First-principles data

formula, method, remark, "surface-diffusion hop rate per path, lowest-barrier direction, 25 °C [s⁻¹]", "surface-diffusion hop rate per path, lowest-barrier direction, 100 °C [s⁻¹]", "surface-diffusion hop rate per path, lowest-barrier direction, 250 °C [s⁻¹]", "surface-diffusion hop rate per path, lowest-barrier direction, 400 °C [s⁻¹]"
single Mo adatom on Cu(100) with In in a quarter of its top layer, transition-state theory on RPBE with r2SCAN+rVV10's prefactor, "not checked against measurements; the adatom is metastable, as it's lower once it enters or rearranges the surface; the adatom is partly embedded, or the surface buckles under it; functionals disagree on its spin; the added element's arrangement is assumed", 3.8e+06, 5.5e+07, 1.1e+09, 6.1e+09